Relaxed structures from a DFT study of Zn on Hf's site near the interface of amorphous HfO2 on amorphous InGaZn4O7

They can include metastable forms and reference structures, such as a clean host or a free molecule. Learned potentials proposed many of the starting structures, and made any amorphous part.

A periodic cell (Ga11Hf39In11O157Zn45, charge -1, net moment 1 μB), relaxed in r2SCAN:
263
Lattice="11 0 0 0 11 0 0 0 26.5684" pbc="T T T"
O 4.379 8.633 0.137
O 10.944 7.124 0.533
O 2.946 6.496 0.665
In 1.46 2.514 0.848
O 6.767 8.972 0.903
O 9.717 9.501 0.857
Zn 7.34 7.111 1.103
Zn 0.159 10.783 1.055
O 6.176 5.546 1.311
Zn 5.897 1.8 1.418
O 1.287 4.483 1.469
Zn 2.861 8.375 1.458
O 1.859 9.968 1.514
O 5.167 10.986 1.507
In 7.988 10.512 1.57
O 10.857 1.574 2.03
Zn 4.427 6.024 1.963
Zn 3.33 0.07 2.152
Zn 10.157 7.927 2.162
O 7.801 1.443 2.298
O 2.624 1.867 2.48
Zn 5.542 9.15 2.497
O 5.397 3.24 2.579
O 8.897 4.122 2.684
Zn 6.92 4.367 2.701
Ga 9.298 2.358 2.784
O 8.422 7.255 2.773
O 4.248 7.806 2.879
Zn 1.476 5.178 3.216
O 3.459 5.425 3.61
O 0.119 6.513 3.629
O 7.057 9.959 3.571
Zn 0.989 1.844 3.722
In 3.741 3.216 3.748
O 10.267 9.182 3.892
O 4.003 10.587 3.998
In 9.038 5.72 4.12
Zn 5.803 0.239 4.382
O 1.722 3.535 4.441
O 9.966 1.874 4.521
Zn 8.222 8.721 4.492
O 7.086 4.876 4.628
Ga 3.64 7.05 4.608
O 2.203 8.355 4.591
Ga 0.408 7.959 4.745
Zn 10.157 10.937 4.737
O 5.037 2.061 5.036
O 1.28 0.297 5.098
Ga 2.762 10.039 5.17
Zn 6.383 3.354 5.496
O 8.268 7.196 5.669
O 5.068 7.383 5.719
O 10.052 4.964 5.848
Zn 1.054 4.707 5.924
Zn 9.576 3.073 6.115
Zn 6.528 6.132 6.112
O 8.906 10.35 6.102
O 2.405 6.094 6.275
O 6.039 10.844 6.373
O 0.076 7.903 6.542
Ga 1.183 1.366 6.646
O 7.788 2.413 6.732
Zn 4.697 1.292 6.775
Zn 5.398 8.982 6.768
Ga 7.722 0.487 6.945
O 0.484 3.023 6.927
O 5.346 4.492 6.889
O 3.362 9.511 6.87
In 9.461 6.574 7.33
O 2.859 1.133 7.377
Zn 10.278 9.561 7.384
Zn 3.717 5.3 7.519
Zn 2.018 7.671 7.513
O 0.007 0.39 7.678
O 7.611 5.533 7.971
In 6.579 3.653 8.44
O 6.374 8.355 8.38
O 5.239 2.01 8.506
Ga 2.696 10.473 8.451
O 1.381 9.165 8.646
Zn 0.653 3.868 8.74
O 10.636 5.511 8.722
O 7.709 0.273 8.754
O 9.429 8.386 8.753
O 2.611 4.168 8.903
O 3.493 6.933 8.868
Zn 3.322 2.373 9.224
Ga 0.229 0.919 9.44
Zn 4.668 8.373 9.495
In 6.743 6.463 9.629
O 4.197 10.257 9.596
Zn 5.753 0.551 9.66
O 2.041 0.793 9.797
In 7.772 9.357 9.827
O 10.707 2.593 9.869
O 5.336 4.903 10.035
In 0.024 8.915 10.282
O 7.374 3.109 10.424
O 10.085 10.866 10.371
Zn 8.307 1.347 10.461
In 3.257 5.552 10.481
Ga 10.312 5.882 10.472
O 8.453 6.096 10.877
O 6.07 7.984 10.899
O 4.083 2.09 11.027
O 0.634 7.043 10.965
O 6.946 10.981 11.099
Zn 5.559 3.366 11.375
O 9.014 8.851 11.543
In 3.276 10.953 11.548
O 1.569 9.701 11.629
Zn 8.431 4.245 11.658
O 10.429 4.519 11.744
Zn 10.815 2.593 11.834
O 2.309 4.546 12.093
O 3.713 6.885 12.168
O 9.124 1.577 12.343
Zn 2.046 7.982 12.272
Zn 9.545 10.61 12.281
Zn 2.769 2.639 12.453
Zn 8.312 7.351 12.521
O 4.764 9.771 12.549
Ga 5.17 7.961 12.642
Zn 6.401 10.826 12.94
O 1.029 1.765 13.075
Zn 0.579 5.354 13.105
O 5.144 4.034 13.182
O 3.772 1.002 13.413
O 6.594 7.028 13.431
O 8.196 4.097 13.583
Zn 3.481 5.173 13.619
O 6.577 1.652 13.774
O 1.291 7.03 13.765
Ga 8.325 2.275 13.92
O 9.514 6.607 13.883
Zn 6.511 5.092 13.999
O 10.215 10.015 14.009
Zn 1.026 10.885 14.044
O 2.358 9.527 14.238
Zn 10.654 8.095 14.299
O 7.167 9.645 14.333
O 2.944 3.215 14.466
Zn 4.141 10.283 14.554
Hf 4.828 2.278 14.671
O 10.933 4.191 14.677
O 4.636 8.22 14.713
Hf 1.155 2.609 15.084
O 9.434 1.537 15.231
Hf 2.523 7.868 15.344
Hf 9.322 5.246 15.377
O 3.123 5.885 15.41
Hf 8.688 10.406 15.419
Hf 6.553 7.864 15.531
O 7.315 5.916 15.642
O 1.211 0.769 15.818
O 4.703 0.689 15.98
O 5.127 3.824 16.021
O 0.591 8.162 16.048
O 8.642 8.385 16.06
O 8.204 3.744 16.228
O 7.391 0.683 16.374
O 1.815 3.455 16.84
O 5.405 6.606 16.999
O 3.008 8.885 17.044
O 6.004 9.149 17.022
Hf 3.398 4.753 17.067
O 9.88 6.051 17.151
O 9.555 10.2 17.241
Hf 8.714 2.075 17.269
Zn 1.827 10.516 17.315
Hf 6.609 4.744 17.377
Hf 10.264 8.064 17.518
Hf 5.824 0.134 17.605
O 10.186 3.508 18.128
Hf 4.481 7.966 18.137
O 10.285 1.067 18.248
O 2.989 6.323 18.307
O 2.325 1.006 18.4
O 7.261 2.963 18.365
Hf 1.022 2.377 18.547
O 4.869 4.318 18.474
O 0.493 9.447 18.567
O 7.556 0.403 18.847
O 7.67 5.859 18.754
O 4.711 9.928 18.91
O 8.861 8.553 19.004
O 5.149 1.542 19.2
Hf 9.546 5.135 19.198
O 2.308 3.897 19.277
O 0.299 6.912 19.288
Hf 9.353 10.579 19.437
O 5.6 7.456 19.811
Hf 4.18 3.258 20.056
Hf 1.833 5.73 20.116
Hf 7.195 2.023 20.301
Hf 7.642 7.663 20.289
Hf 1.061 8.823 20.348
O 8.611 3.708 20.437
Hf 4.334 0.012 20.506
O 0.632 2.057 20.543
O 2.393 10.335 20.586
O 8.997 1.163 20.723
O 10.942 4.731 20.729
O 2.722 7.612 20.665
O 8.956 6.401 20.973
O 10.84 10.36 20.996
O 5.875 3.441 21.104
O 3.353 1.706 21.204
O 3.598 5.072 21.19
O 8.298 9.551 21.246
O 6.169 0.517 21.368
Hf 9.989 2.749 21.549
Hf 4.672 7.382 21.651
Hf 1.581 0.757 21.824
O 4.698 9.464 21.842
O 10.94 7.999 22.044
O 6.689 7.988 22.155
O 1.402 5.952 22.319
Hf 10.208 5.907 22.483
O 7.838 2.509 22.649
O 5.745 5.889 22.648
Hf 6.575 10.045 22.668
Hf 9.864 9.867 22.795
O 10.826 1.165 22.927
O 1.754 3.291 22.971
Hf 6.547 4.071 22.962
O 1.612 9.752 22.991
Hf 2.98 4.714 23.139
O 10.3 3.942 23.193
O 3.565 7.293 23.361
Hf 1.534 7.74 23.429
O 8.268 5.478 23.464
O 8.268 10.878 23.537
O 4.63 3.498 23.635
O 8.832 8.252 23.748
O 2.336 1.021 23.782
Hf 7.092 7.085 24.083
O 5.712 0.611 24.212
Hf 0.536 2.486 24.471
O 10.967 6.735 24.464
O 6.036 8.898 24.492
Hf 7.752 1.499 24.634
O 10.754 9.689 24.707
Hf 4.051 1.897 24.843
Zn 9.129 4.139 24.894
O 2.474 5.673 24.874
O 7.169 3.566 24.962
Hf 1.815 10.447 24.985
O 9.537 2.101 25.091
O 5.586 6.127 25.261
O 2.135 8.429 25.263
Hf 3.899 7.179 25.471
O 2.385 2.911 25.596
Hf 9.846 8.109 25.617
O 3.65 0.031 25.744
O 10.975 4.119 25.733
O 8.177 7.027 25.9
Hf 5.548 10.191 26.045
O 0.801 0.883 26.053
O 7.279 0.387 26.301
Zn 5.899 4.404 26.254
O 5.094 2.609 26.376
Hf 1.089 5.649 26.399

A periodic cell (Ga11Hf39In11O157Zn45, charge -2), relaxed in r2SCAN:
263
Lattice="11 0 0 0 11 0 0 0 26.5684" pbc="T T T"
O 4.368 8.613 0.153
O 10.947 7.11 0.526
O 2.93 6.477 0.669
In 1.452 2.491 0.845
O 6.772 8.95 0.891
O 9.713 9.486 0.851
Zn 7.337 7.084 1.079
Zn 0.162 10.756 1.06
O 6.168 5.524 1.318
Zn 5.902 1.768 1.387
Zn 2.836 8.348 1.447
O 1.25 4.462 1.454
In 7.981 10.502 1.545
O 5.155 10.957 1.525
O 1.836 9.935 1.591
Zn 4.417 6.017 1.949
O 10.856 1.55 2.047
Zn 10.158 7.905 2.142
Zn 3.323 0.042 2.165
O 7.805 1.414 2.314
O 2.619 1.845 2.48
Zn 5.532 9.12 2.464
O 5.42 3.186 2.597
O 8.894 4.098 2.69
Zn 6.916 4.345 2.695
Ga 9.296 2.334 2.787
O 8.423 7.228 2.769
O 4.24 7.787 2.89
Zn 1.473 5.153 3.194
O 3.454 5.395 3.598
O 7.041 9.929 3.565
Zn 0.989 1.815 3.726
In 3.743 3.188 3.735
O 0.114 6.484 3.653
O 10.248 9.151 3.905
O 3.976 10.589 4.032
In 9.044 5.689 4.119
Zn 5.789 0.193 4.393
O 1.718 3.506 4.44
Zn 8.198 8.653 4.42
O 9.954 1.857 4.533
O 7.086 4.861 4.632
Ga 3.621 7.021 4.605
O 2.187 8.335 4.59
Zn 10.128 10.915 4.721
Ga 0.396 7.937 4.762
O 5.033 2.041 5.049
O 1.254 0.273 5.115
Ga 2.733 10.013 5.18
Zn 6.371 3.34 5.491
O 8.277 7.181 5.666
O 5.043 7.353 5.731
Zn 1.049 4.673 5.911
O 10.046 4.939 5.863
Zn 9.562 3.048 6.118
Zn 6.528 6.124 6.105
O 8.901 10.374 6.12
O 2.381 6.074 6.243
O 6.007 10.809 6.399
O 0.084 7.92 6.575
Ga 1.173 1.332 6.663
O 7.771 2.398 6.75
Zn 4.684 1.278 6.779
Zn 5.331 8.935 6.832
O 0.469 2.989 6.942
O 5.349 4.476 6.894
O 3.298 9.474 6.893
Ga 7.687 0.473 6.952
In 9.468 6.559 7.329
O 2.854 1.11 7.398
Zn 10.215 9.56 7.387
Zn 3.724 5.322 7.479
Zn 2.01 7.661 7.548
O 0.052 0.333 7.736
O 7.625 5.524 7.968
In 6.578 3.651 8.447
O 6.294 8.32 8.422
O 5.238 1.998 8.518
Ga 2.692 10.444 8.483
Zn 0.656 3.864 8.741
O 10.666 5.525 8.727
O 7.699 0.246 8.765
O 3.49 6.884 8.795
O 9.39 8.395 8.77
O 1.423 9.118 8.796
O 2.609 4.157 8.904
Zn 3.325 2.37 9.204
Ga 0.251 0.924 9.48
Zn 5.797 0.513 9.614
In 6.764 6.48 9.618
O 4.223 10.234 9.609
Zn 4.594 8.291 9.689
O 2.065 0.779 9.825
O 10.739 2.598 9.906
In 7.725 9.344 9.866
O 5.371 4.917 10.047
In 10.94 8.958 10.316
O 7.381 3.113 10.428
O 10.081 10.918 10.434
Zn 8.317 1.366 10.496
In 3.299 5.526 10.461
Ga 10.323 5.879 10.477
O 8.473 6.084 10.872
O 6.259 8.041 10.943
O 4.034 2.184 11.037
O 0.581 7.102 10.988
O 6.958 0.027 11.132
Zn 5.571 3.379 11.404
In 3.379 0.033 11.519
O 3.781 7.297 11.62
O 9.03 8.864 11.566
Zn 8.454 4.24 11.671
O 10.482 4.53 11.751
O 1.578 9.824 11.8
Zn 10.791 2.599 11.891
Zn 2.043 7.965 12.112
O 2.385 4.691 12.183
Zn 9.38 10.635 12.332
O 9.108 1.614 12.416
Zn 2.753 2.69 12.494
Zn 8.319 7.333 12.526
Ga 5.204 8.038 12.629
O 4.793 9.843 12.556
Zn 6.415 10.918 12.998
O 1.023 1.742 13.132
O 5.111 4.062 13.195
Zn 0.529 5.484 13.153
O 3.844 1.046 13.393
O 6.576 7.022 13.425
Zn 1.054 10.767 13.504
O 8.206 4.134 13.574
O 1.379 7.197 13.731
O 6.611 1.738 13.823
O 9.633 6.575 13.812
Zn 3.413 4.993 13.864
Zn 6.498 5.076 14.027
O 10.242 10.051 13.993
Ga 8.369 2.338 14.062
Zn 10.635 8.133 14.348
O 7.175 9.668 14.301
O 2.879 3.132 14.484
O 4.568 8.241 14.607
Zn 4.146 10.366 14.575
Hf 4.84 2.312 14.716
O 10.957 4.228 14.667
O 2.264 9.872 14.67
Hf 1.034 2.578 15.164
O 9.642 1.621 15.265
Hf 2.568 7.927 15.334
Hf 9.325 5.262 15.395
O 3.065 5.936 15.485
Hf 6.606 7.872 15.498
Hf 8.743 10.392 15.453
O 7.33 5.901 15.626
O 8.636 8.286 15.893
O 4.766 0.741 16.01
O 5.111 3.894 15.993
O 0.61 8.246 16.079
O 8.233 3.708 16.174
O 7.489 0.753 16.309
O 1.226 1.102 16.53
O 1.778 3.608 16.753
Zn 1.522 10.235 16.941
O 5.439 6.653 16.962
O 6.072 9.197 16.95
O 9.87 6.108 17.127
O 3.035 8.871 17.071
Hf 3.361 4.838 17.204
O 9.603 10.173 17.167
Hf 8.828 2.08 17.35
Hf 6.622 4.726 17.381
Hf 10.176 8.124 17.497
Hf 5.939 0.177 17.601
O 10.274 3.607 18.057
Hf 4.556 8.014 18.122
O 10.352 1.195 18.438
Hf 1.139 2.328 18.373
O 7.344 3.023 18.364
O 3.074 6.453 18.388
O 4.886 4.288 18.471
O 0.475 9.511 18.557
O 7.687 5.868 18.733
O 7.706 0.492 18.767
O 2.93 1.682 18.834
O 4.816 9.959 18.874
O 8.841 8.599 18.997
O 2.26 4.1 19.09
O 5.371 1.51 19.235
Hf 9.569 5.124 19.175
O 0.323 6.987 19.289
Hf 9.472 10.643 19.393
O 5.618 7.473 19.82
Hf 4.021 3.102 19.916
Hf 1.825 5.772 20.14
Hf 7.212 2.042 20.341
Hf 7.665 7.676 20.296
Hf 1.084 8.845 20.329
O 8.675 3.685 20.432
Hf 4.397 0.028 20.489
O 0.774 2.075 20.508
O 2.425 10.384 20.489
O 10.969 4.76 20.709
O 9.024 1.131 20.803
O 2.705 7.634 20.779
O 8.972 6.405 20.96
O 10.885 10.364 20.993
O 5.812 3.391 21.066
O 3.51 4.954 21.169
O 8.331 9.518 21.286
O 6.249 0.453 21.357
O 3.502 1.642 21.414
Hf 10.111 2.711 21.47
Hf 4.674 7.413 21.659
Hf 1.66 0.765 21.82
O 4.71 9.47 21.836
O 10.951 8.019 22.042
O 6.695 7.971 22.165
O 1.386 5.938 22.348
Hf 10.205 5.884 22.472
O 5.703 5.885 22.644
O 7.736 2.471 22.654
Hf 6.601 10.018 22.68
Hf 9.85 9.886 22.755
O 10.857 1.153 22.899
Hf 6.458 4.035 22.891
O 1.721 3.256 22.96
O 1.704 9.756 22.967
O 10.279 3.907 23.144
Hf 2.955 4.675 23.109
O 8.262 5.473 23.433
O 3.576 7.299 23.375
Hf 1.548 7.748 23.399
O 8.265 10.866 23.57
O 4.603 3.486 23.658
O 2.304 1.028 23.83
O 8.819 8.25 23.758
Hf 7.093 7.052 24.081
O 5.686 0.589 24.224
Hf 0.512 2.461 24.462
O 10.971 6.725 24.458
O 6.023 8.873 24.504
Hf 7.716 1.516 24.605
O 10.778 9.667 24.667
Hf 4.027 1.876 24.84
Zn 9.098 4.127 24.837
O 7.145 3.57 24.947
O 2.487 5.65 24.872
Hf 1.804 10.427 24.974
O 9.516 2.082 25.068
O 5.588 6.125 25.278
O 2.126 8.412 25.261
Hf 3.892 7.161 25.465
O 2.359 2.908 25.6
Hf 9.853 8.094 25.585
O 10.943 4.118 25.696
O 3.632 0.012 25.766
O 8.192 6.996 25.897
Hf 5.531 10.175 26.034
O 0.785 0.854 26.072
Zn 5.885 4.388 26.232
O 7.231 0.411 26.317
O 5.059 2.602 26.385
Hf 1.075 5.627 26.364

A periodic cell (Ga11Hf39In11O157Zn45, charge -2), relaxed in r2SCAN:
263
Lattice="11 0 0 0 11 0 0 0 26.5684" pbc="T T T"
O 4.378 8.636 0.15
O 10.953 7.129 0.53
O 2.947 6.498 0.668
In 1.45 2.515 0.86
O 6.778 8.97 0.891
O 9.716 9.503 0.852
Zn 7.342 7.102 1.086
Zn 0.161 10.777 1.071
O 6.175 5.537 1.308
Zn 5.898 1.794 1.399
Zn 2.851 8.369 1.448
O 1.28 4.488 1.468
O 5.163 10.98 1.521
O 1.852 9.96 1.553
In 7.986 10.517 1.557
Zn 4.424 6.021 1.952
O 10.854 1.57 2.051
Zn 3.329 0.064 2.165
Zn 10.155 7.918 2.15
O 7.799 1.435 2.316
O 2.619 1.861 2.491
Zn 5.544 9.141 2.47
O 5.401 3.222 2.585
O 8.892 4.114 2.695
Zn 6.914 4.362 2.698
Ga 9.294 2.35 2.799
O 8.422 7.246 2.771
O 4.253 7.803 2.88
Zn 1.475 5.174 3.214
O 3.459 5.421 3.611
O 0.113 6.502 3.642
O 7.053 9.947 3.565
Zn 0.988 1.836 3.736
In 3.741 3.211 3.748
O 10.261 9.172 3.895
O 3.99 10.589 4.019
In 9.036 5.71 4.126
Zn 5.798 0.225 4.378
O 1.72 3.532 4.448
O 9.959 1.867 4.538
Zn 8.212 8.694 4.465
O 7.079 4.87 4.632
Ga 3.648 7.051 4.596
O 2.2 8.343 4.597
Zn 10.144 10.926 4.742
Ga 0.402 7.951 4.751
O 5.033 2.055 5.043
O 1.267 0.285 5.109
Ga 2.751 10.028 5.182
Zn 6.376 3.348 5.502
O 8.268 7.188 5.67
O 5.064 7.374 5.723
Zn 1.048 4.695 5.933
O 10.045 4.953 5.859
Zn 9.568 3.063 6.129
Zn 6.526 6.124 6.12
O 8.901 10.351 6.114
O 2.39 6.079 6.297
O 6.029 10.833 6.373
O 0.071 7.905 6.551
Ga 1.174 1.35 6.66
O 7.779 2.404 6.743
Zn 4.687 1.28 6.776
Zn 5.387 8.973 6.776
O 0.477 3.009 6.938
O 5.343 4.487 6.899
O 3.346 9.493 6.883
Ga 7.708 0.477 6.956
In 9.46 6.567 7.337
O 2.852 1.116 7.385
Zn 10.256 9.553 7.397
Zn 3.711 5.291 7.532
Zn 2.006 7.653 7.536
O 0.013 0.367 7.699
O 7.615 5.521 7.971
In 6.574 3.64 8.45
O 6.365 8.337 8.376
O 5.233 1.997 8.507
Ga 2.688 10.455 8.467
O 10.655 5.514 8.725
O 1.384 9.14 8.687
O 7.694 0.255 8.764
Zn 0.659 3.859 8.753
O 9.417 8.377 8.765
O 2.615 4.155 8.917
O 3.492 6.913 8.878
Zn 3.32 2.359 9.234
Ga 0.23 0.906 9.46
Zn 4.665 8.352 9.506
In 6.75 6.449 9.633
O 4.197 10.24 9.603
Zn 5.747 0.546 9.674
O 2.043 0.775 9.81
In 7.751 9.344 9.845
O 10.715 2.582 9.878
O 5.345 4.889 10.043
In 0.004 8.915 10.312
O 7.374 3.092 10.425
O 10.07 10.87 10.39
Zn 8.305 1.332 10.488
In 3.269 5.539 10.506
Ga 10.319 5.869 10.479
O 8.46 6.077 10.872
O 6.085 7.979 10.894
O 4.087 2.075 11.031
O 0.616 7.046 11
O 6.939 10.98 11.114
Zn 5.564 3.347 11.393
O 9.011 8.845 11.551
In 3.292 10.934 11.564
Zn 8.435 4.225 11.666
O 10.435 4.498 11.737
O 1.541 9.721 11.681
Zn 10.801 2.575 11.852
O 2.303 4.541 12.102
O 3.705 6.917 12.139
Zn 2.038 7.984 12.295
Zn 9.514 10.604 12.309
O 9.114 1.57 12.378
Zn 2.765 2.622 12.458
Zn 8.339 7.326 12.529
O 4.782 9.76 12.547
Ga 5.18 7.952 12.649
Zn 6.405 10.845 12.97
O 1.027 1.716 13.069
Zn 0.518 5.386 13.132
O 5.118 4.03 13.183
O 3.789 0.979 13.417
O 6.614 7.009 13.414
O 8.194 4.089 13.579
Zn 3.427 5.094 13.675
O 6.581 1.684 13.782
O 9.595 6.545 13.821
O 1.298 7.04 13.812
Zn 1.066 10.847 13.935
Ga 8.341 2.279 13.992
Zn 6.499 5.068 13.994
O 10.243 10.012 14.01
O 2.4 9.518 14.242
O 7.159 9.653 14.33
O 2.9 3.162 14.447
Zn 10.635 8.088 14.354
Zn 4.174 10.28 14.578
Hf 4.819 2.281 14.69
O 10.932 4.171 14.675
O 4.647 8.183 14.696
Hf 1.094 2.549 15.089
O 9.561 1.576 15.244
Hf 2.591 7.836 15.328
Hf 9.323 5.24 15.382
O 3.106 5.848 15.442
Hf 8.722 10.391 15.443
Hf 6.605 7.844 15.512
O 7.314 5.868 15.62
O 1.278 0.703 15.852
O 8.666 8.265 15.889
O 4.752 0.685 15.987
O 5.11 3.825 16.02
O 0.641 8.31 16.089
O 8.24 3.714 16.218
O 7.455 0.752 16.316
O 1.795 3.408 16.787
O 5.455 6.626 16.992
O 3.057 8.895 17.005
O 6.104 9.166 16.999
Zn 1.483 10.174 16.987
O 9.889 6.1 17.119
Hf 3.355 4.763 17.153
O 9.56 10.167 17.174
Hf 8.811 2.075 17.318
Hf 6.613 4.724 17.377
Hf 10.157 8.119 17.463
Hf 5.918 0.151 17.586
Hf 4.535 7.995 18.114
O 10.239 3.612 18.152
O 10.464 1.162 18.296
O 3.051 6.423 18.308
O 7.341 3.014 18.376
O 4.86 4.279 18.47
Hf 1.075 2.425 18.551
O 0.463 9.521 18.565
O 7.679 5.886 18.73
O 7.707 0.483 18.754
O 2.852 1.669 18.838
O 4.764 9.952 18.87
O 8.886 8.603 19.018
O 2.241 4.119 19.121
O 5.338 1.507 19.217
Hf 9.542 5.164 19.209
O 0.326 6.996 19.308
Hf 9.493 10.653 19.349
O 5.617 7.491 19.816
Hf 4.019 3.104 19.922
Hf 1.825 5.804 20.144
Hf 7.201 2.046 20.303
Hf 7.661 7.717 20.298
Hf 1.074 8.857 20.338
Hf 4.375 0.028 20.483
O 8.614 3.758 20.483
O 2.402 10.398 20.508
O 0.722 2.132 20.578
O 9.05 1.191 20.698
O 10.945 4.785 20.748
O 2.73 7.657 20.716
O 8.963 6.453 20.976
O 10.875 10.389 20.995
O 5.798 3.375 21.068
O 3.523 4.98 21.162
O 6.24 0.472 21.342
O 8.324 9.553 21.286
O 3.477 1.652 21.409
Hf 10.024 2.763 21.534
Hf 4.679 7.427 21.651
Hf 1.637 0.775 21.845
O 4.704 9.486 21.837
O 10.957 8.042 22.052
O 6.691 7.997 22.166
O 1.402 5.979 22.342
Hf 10.206 5.922 22.485
O 7.812 2.494 22.638
O 5.718 5.892 22.631
Hf 6.593 10.05 22.679
Hf 9.849 9.897 22.763
O 10.836 1.176 22.919
Hf 6.49 4.047 22.869
O 1.745 3.298 22.996
O 1.702 9.778 22.982
Hf 2.982 4.714 23.11
O 10.295 3.95 23.194
O 8.266 5.493 23.432
O 3.575 7.314 23.366
Hf 1.545 7.77 23.424
O 8.269 10.887 23.566
O 4.625 3.51 23.652
O 2.292 1.051 23.838
O 8.827 8.263 23.757
Hf 7.096 7.07 24.077
O 5.702 0.612 24.211
Hf 0.526 2.487 24.478
O 10.974 6.743 24.467
O 6.025 8.892 24.504
Hf 7.732 1.529 24.622
O 10.784 9.676 24.673
Hf 4.035 1.906 24.836
O 7.155 3.585 24.924
Zn 9.108 4.151 24.863
O 2.491 5.679 24.874
Hf 1.81 10.45 24.996
O 9.523 2.107 25.091
O 5.592 6.14 25.267
O 2.138 8.433 25.274
Hf 3.904 7.186 25.464
O 2.378 2.92 25.622
Hf 9.852 8.112 25.599
O 10.96 4.128 25.733
O 3.648 0.035 25.753
O 8.192 7.01 25.896
Hf 5.543 10.195 26.035
O 0.788 0.877 26.08
Zn 5.897 4.405 26.221
O 7.252 0.417 26.312
O 5.088 2.612 26.372
Hf 1.091 5.649 26.38
